With r2SCAN meta-GGA, we obtain for rhombohedral Li3AmS3 [R-3] a calculated band gap Eg of the nonmetallic spin channel of 4.13 eV.

Calculations on triclinic Li6TcO6 [P-1] with r2SCAN meta-GGA yield a calculated band gap Eg of the nonmetallic spin channel of 1.99 eV.

Calculations on hexagonal Sr5Pu3O12 [P-62m] with r2SCAN meta-GGA yield a calculated band gap Eg of the nonmetallic spin channel of 2.65 eV.

Calculations on orthorhombic Ag2PaF8 [Fmm2] with r2SCAN meta-GGA yield a calculated band gap Eg of the nonmetallic spin channel of 2.71 eV.